Computed values

Task: estimate the r²SCAN result for In4NAs3 [Pmm2] (biaxially strained by +1.5% in the (001) plane).
Answer: lattice constant a 4.176 Å, lattice constant b 8.452 Å, lattice constant c 5.652 Å, density 5.810 g/cm³, mean distance to the nearest neighbour 2.422 Å and shortest distance from In to its first shell of neighbours 2.203 Å

Task: estimate the r²SCAN result for AgCuCdSiTe4 [I-4] (biaxially strained by +1.6% in the (001) plane).
Answer: calculated band gap 0.53 eV